Computed values

* monoclinic ZrO2, Cl_O-F_O associate, charge -1, spin 1/2, on the O site with 3 Zr at a mean 2.09 Å and the O site with 3 Zr at a mean 2.09 Å, about C1 symmetry, nucleus: Zr with 6 O at 2.09 to 2.37 Å and 1 Cl at 2.49 Å, with the most spin: HSE06 (remark: hardly checked against measurements for such a metal; this charge is never the stable one; the orbital term is left out, and may be large; the isotropic part lacks core polarization) ⁹¹Zr dipolar hyperfine term T (A∥ = a_iso + 2T) -11.3 MHz